First-principles data

HCl* + O* → OH* + Cl* over Ru(0001) at an O precoverage of 9.8 per nm² (surface cell area 1.02 nm²) was studied in harmonic transition-state theory on RPBE//rev-vdW-DF2, where its log10 k_fwd (s⁻¹ per site, unit coverages) at 200 °C equals 11.3, its log10 k_fwd (s⁻¹ per site, unit coverages) at 300 °C equals 11.6, its log10 k_fwd (s⁻¹ per site, unit coverages) at 400 °C equals 11.8 and its log10 of the reverse rate coefficient in s⁻¹ per surface site at 300 °C, for unit coverages of the reacting species equals 7.6.